compound	case	functional	remark	result
amorphous gallium zinc oxide with an atomic Ga:Zn ratio of 1:5	O atom (bonded to 1 Ga and 3 Zn; 2.75 Å from the defect) at an O vacancy holding one H (charge -1; as H on metal; the missing O was bonded to 1 Ga and 3 Zn; nearest metals Ga at 1.7 Å, Zn at 1.8 Å, Zn at 2.3 Å, Zn at 2.6 Å and Zn at 3.1 Å)	r2SCAN	such values missed their lab check; a learned potential made the glass; it may ionize in a larger cell; metals trap two of the electrons, and in HSE06 such forms are almost never as stable as charge +1	¹⁷O quadrupole coupling C_Q (eQV_zz/h) 3.15 MHz; asymmetry η_Q of the quadrupole coupling tensor 0.20
Ga2O3 in the amorphous phase	O atom (bonded to 3 Ga; 2.77 Å from the defect) at interstitial H (charge -1; as H on metal; nearest metals Ga at 1.6 Å, Ga at 2.0 Å, Ga at 3.1 Å, Ga at 3.6 Å and Ga at 3.6 Å)	LAK on r2SCAN geometries	such values missed their lab check; a learned potential made the glass; usually not the lowest form at this charge	¹⁷O quadrupole coupling C_Q (eQV_zz/h) 5.97 MHz
amorphous oxide with a metal composition of In:Ga:Zn = 2:3:1	O atom (bonded to 2 Ga and 1 Zn; 3.48 Å from the defect) at interstitial H (charge +1; as a hydroxyl; nearest metals Ga at 2.5 Å, In at 2.6 Å, Zn at 2.7 Å, In at 2.8 Å and Ga at 2.8 Å)	r2SCAN	such values missed their lab check; a learned potential made the glass	¹⁷O quadrupole coupling C_Q (eQV_zz/h) 5.62 MHz; asymmetry η_Q of the quadrupole coupling tensor 0.66
amorphous Ga-Zn oxide (Ga:Zn = 1:1)	O atom (bonded to 2 Ga and 1 Zn; 3.30 Å from the defect) at an O vacancy with one H 2.4 Å away (charge -1; as H on metal; the missing O was bonded to 1 Ga and 2 Zn; the metals nearest to the vacant site are Ga at 1.4 Å, Zn at 1.6 Å, Zn at 1.7 Å, Ga at 3.3 Å and Ga at 3.4 Å)	r2SCAN	such values missed their lab check; a learned potential made the glass; metals trap two of the electrons; the sign means little, as η is near 1	¹⁷O quadrupole coupling C_Q (eQV_zz/h) 3.83 MHz; asymmetry η_Q of the quadrupole coupling tensor 0.90
amorphous indium gallium oxide with an atomic In:Ga ratio of 2:1	O atom (bonded to 4 In; 3.95 Å from the defect) at an O vacancy (charge +2; the missing O was bonded to 4 In; nearest metals In at 2.3 Å, In at 2.3 Å, In at 2.5 Å, In at 2.7 Å and Ga at 3.8 Å)	HSE06 on r2SCAN geometries	such values missed their lab check; a learned potential made the glass	¹⁷O quadrupole coupling C_Q (eQV_zz/h) -2.56 MHz
amorphous gallium zinc oxide with an atomic Ga:Zn ratio of 5:1	O atom (bonded to 2 Ga and 1 Zn; 3.18 Å from the defect) at an O vacancy holding one H (charge +1; as H on metal; the missing O was bonded to 3 Ga; nearest metals Ga at 1.6 Å, Ga at 1.9 Å, Ga at 3.0 Å, Ga at 3.2 Å and Ga at 3.6 Å)	HSE06 on r2SCAN geometries	such values missed their lab check; a learned potential made the glass; includes a lasting rearrangement of the glass; the sign means little, as η is near 1	¹⁷O quadrupole coupling C_Q (eQV_zz/h) 5.78 MHz
amorphous gallium zinc oxide with an atomic Ga:Zn ratio of 2:1	O atom (bonded to 3 Ga at 1.84 to 1.94 Å), melt-quench model no. 4, without defects	HSE06 on r2SCAN geometries	such values missed their lab check; a learned potential made the glass	¹⁷O quadrupole coupling C_Q (eQV_zz/h) 4.33 MHz
amorphous oxide with a metal composition of In:Ga:Zn = 1:3:6	O atom (bonded to 2 In and 2 Zn; 3.47 Å from the defect) at interstitial H (charge -1; as a hydroxyl; nearest metals Zn at 2.5 Å, Ga at 2.5 Å, Zn at 2.5 Å, Ga at 2.7 Å and Zn at 3.0 Å)	r2SCAN	such values missed their lab check; a learned potential made the glass; metals trap two of the electrons, and in HSE06 such forms are almost never as stable as charge +1; includes a lasting rearrangement of the glass	¹⁷O quadrupole coupling C_Q (eQV_zz/h) -2.82 MHz; asymmetry η_Q of the quadrupole coupling tensor 0.50
amorphous oxide with a metal composition of In:Ga:Zn = 1:3:2	O atom (bonded to 2 Ga and 1 Zn; 3.86 Å from the defect) at an O vacancy (charge 0; the missing O was bonded to 2 Ga and 1 Zn; nearest metals Ga at 1.7 Å, Ga at 1.7 Å, Zn at 2.8 Å, Ga at 3.2 Å and Ga at 3.3 Å)	r2SCAN	such values missed their lab check; a learned potential made the glass	¹⁷O quadrupole coupling C_Q (eQV_zz/h) 4.04 MHz; asymmetry η_Q of the quadrupole coupling tensor 0.32
amorphous indium zinc oxide with an atomic In:Zn ratio of 1:5	O atom (bonded to 4 Zn; 3.77 Å from the defect) at interstitial H (charge +1; as a hydroxyl; nearest metals Zn at 2.4 Å, Zn at 2.5 Å, Zn at 2.5 Å, Zn at 2.6 Å and In at 2.7 Å)	LAK on r2SCAN geometries	such values missed their lab check; a learned potential made the glass	¹⁷O quadrupole coupling C_Q (eQV_zz/h) 1.21 MHz
amorphous In-Ga-Zn oxide (In:Ga:Zn = 1:1:2)	O atom (bonded to 3 In and 1 Zn; 3.77 Å from the defect) at interstitial H (charge -1; as a hydroxyl; nearest metals Zn at 2.5 Å, Zn at 2.6 Å, Zn at 2.6 Å, Zn at 2.6 Å and In at 2.7 Å)	r2SCAN	such values missed their lab check; a learned potential made the glass; it may ionize in a larger cell; metals trap two of the electrons, and in HSE06 such forms are almost never as stable as charge +1; includes a lasting rearrangement of the glass	¹⁷O quadrupole coupling C_Q (eQV_zz/h) 1.83 MHz; asymmetry η_Q of the quadrupole coupling tensor 0.49
amorphous indium zinc oxide with an atomic In:Zn ratio of 2:1	O atom (bonded to 3 In and 1 Zn; 3.18 Å from the defect) at an O vacancy (charge +2; the missing O was bonded to 3 In and 1 Zn; nearest metals Zn at 2.0 Å, In at 2.4 Å, In at 2.5 Å, In at 2.6 Å and In at 3.3 Å)	LAK on r2SCAN geometries	such values missed their lab check; a learned potential made the glass; the sign means little, as η is near 1	¹⁷O quadrupole coupling C_Q (eQV_zz/h) 2.82 MHz
amorphous indium gallium oxide with an atomic In:Ga ratio of 1:5	O atom (bonded to 3 Ga; 1.46 Å from the defect) at an O vacancy (charge +2; the missing O was bonded to 3 Ga; nearest metals Ga at 1.7 Å, Ga at 2.1 Å, Ga at 2.2 Å, Ga at 2.5 Å and Ga at 3.3 Å)	HSE06 on r2SCAN geometries	such values missed their lab check; a learned potential made the glass	¹⁷O quadrupole coupling C_Q (eQV_zz/h) 5.92 MHz
amorphous In-Ga-Zn oxide (In:Ga:Zn = 2:1:2)	O atom (bonded to 2 In, 1 Ga and 1 Zn; 3.31 Å from the defect) at an O vacancy (charge +2; the missing O was bonded to 2 In, 1 Ga and 1 Zn; nearest metals Ga at 1.6 Å, Zn at 2.1 Å, In at 2.6 Å, In at 2.8 Å and Zn at 3.4 Å)	LAK on r2SCAN geometries	such values missed their lab check; a learned potential made the glass	¹⁷O quadrupole coupling C_Q (eQV_zz/h) -3.29 MHz
amorphous In-Ga-Zn oxide (In:Ga:Zn = 1:1:4)	O atom (bonded to 1 Ga and 2 Zn; 2.37 Å from the defect) at interstitial H (charge +1; as a hydroxyl; nearest metals Zn at 2.3 Å, Ga at 2.4 Å, Zn at 2.5 Å, Ga at 2.6 Å and Zn at 3.1 Å)	HSE06 on r2SCAN geometries	such values missed their lab check; a learned potential made the glass; includes a lasting rearrangement of the glass; the sign means little, as η is near 1	¹⁷O quadrupole coupling C_Q (eQV_zz/h) -4.29 MHz
amorphous indium gallium oxide with an atomic In:Ga ratio of 1:1	O atom (bonded to 3 Ga at 1.90 to 1.98 Å), melt-quench model no. 6, without defects	r2SCAN	such values missed their lab check; a learned potential made the glass	¹⁷O quadrupole coupling C_Q (eQV_zz/h) 3.83 MHz; asymmetry η_Q of the quadrupole coupling tensor 0.62
amorphous oxide with a metal composition of In:Ga:Zn = 1:4:1	O atom (bonded to 1 In, 1 Ga and 1 Zn; 2.72 Å from the defect) at an O vacancy holding one H (charge +1; as H on metal; the missing O was bonded to 1 In and 2 Ga; nearest metals Ga at 2.0 Å, In at 2.1 Å, Ga at 2.2 Å, Ga at 3.1 Å and In at 3.6 Å)	r2SCAN	such values missed their lab check; a learned potential made the glass	¹⁷O quadrupole coupling C_Q (eQV_zz/h) 5.82 MHz; asymmetry η_Q of the quadrupole coupling tensor 0.34
amorphous In-Zn oxide (In:Zn = 1:3)	O atom (bonded to 3 In; 3.46 Å from the defect) at an O vacancy (charge 0; the missing O was bonded to 3 In and 1 Zn; nearest metals In at 1.8 Å, In at 2.0 Å, Zn at 2.5 Å, In at 2.7 Å and In at 3.5 Å)	LAK on r2SCAN geometries	such values missed their lab check; a learned potential made the glass; it may ionize in a larger cell	¹⁷O quadrupole coupling C_Q (eQV_zz/h) 4.28 MHz
amorphous oxide with a metal composition of In:Ga:Zn = 2:1:1	O atom (bonded to 1 In, 2 Ga and 1 Zn; 2.62 Å from the defect) at interstitial H (charge -1; as H on metal; nearest metals Ga at 1.6 Å, In at 2.6 Å, Ga at 2.7 Å, Zn at 2.7 Å and Ga at 2.8 Å)	HSE06 on r2SCAN geometries	such values missed their lab check; a learned potential made the glass; usually not the lowest form at this charge	¹⁷O quadrupole coupling C_Q (eQV_zz/h) 2.18 MHz
a-InGaZnO4 (low density, 4.75 g/cc)	O atom (of a hydroxyl; neighbours Ga at 1.88 Å (which has 4 O), In at 2.14 Å (4 O); H at 0.967 Å; 0.97 Å from the defect) at two interstitial H from a split H2 (charge 0; as one H on metal and a hydroxyl; the metals nearest to either H are Zn at 1.9 Å, In at 1.9 Å, Ga at 2.4 Å, In at 2.5 Å and Zn at 3.2 Å)	r2SCAN	such values missed their lab check; a learned potential made the glass	¹⁷O quadrupole coupling C_Q (eQV_zz/h) 7.59 MHz; asymmetry η_Q of the quadrupole coupling tensor 0.74
amorphous oxide with a metal composition of In:Ga:Zn = 2:1:3	O atom (bonded to 3 In and 1 Zn; 3.81 Å from the defect) at an O vacancy holding one H (charge +1; as H on metal; the missing O was bonded to 2 In and 2 Zn; nearest metals Zn at 2.0 Å, In at 2.1 Å, In at 2.4 Å, Zn at 2.5 Å and Zn at 3.5 Å)	r2SCAN	such values missed their lab check; a learned potential made the glass	¹⁷O quadrupole coupling C_Q (eQV_zz/h) 2.22 MHz; asymmetry η_Q of the quadrupole coupling tensor 0.24
In2O3 in the amorphous phase	O atom (bonded to 4 In; 3.06 Å from the defect) at an O vacancy holding one H (charge +1; as H on metal; the missing O was bonded to 4 In; nearest metals In at 2.0 Å, In at 2.1 Å, In at 2.2 Å, In at 2.9 Å and In at 3.5 Å)	HSE06 on r2SCAN geometries	such values missed their lab check; a learned potential made the glass	¹⁷O quadrupole coupling C_Q (eQV_zz/h) 1.89 MHz
amorphous gallium zinc oxide with an atomic Ga:Zn ratio of 1:2	O atom (bonded to 1 Ga and 3 Zn; 3.88 Å from the defect) at interstitial H (charge +1; as a hydroxyl; nearest metals Zn at 2.4 Å, Zn at 2.4 Å, Zn at 2.4 Å, Ga at 2.6 Å and Zn at 2.8 Å)	LAK on r2SCAN geometries	such values missed their lab check; a learned potential made the glass; includes a lasting rearrangement of the glass	¹⁷O quadrupole coupling C_Q (eQV_zz/h) -3.43 MHz
amorphous oxide with a metal composition of In:Ga:Zn = 3:1:2	O atom (bonded to 4 In; 2.70 Å from the defect) at interstitial H (charge +1; as a hydroxyl; nearest metals Ga at 2.3 Å, In at 2.7 Å, In at 2.7 Å, In at 2.9 Å and In at 2.9 Å)	LAK on r2SCAN geometries	such values missed their lab check; a learned potential made the glass; includes a lasting rearrangement of the glass	¹⁷O quadrupole coupling C_Q (eQV_zz/h) 4.21 MHz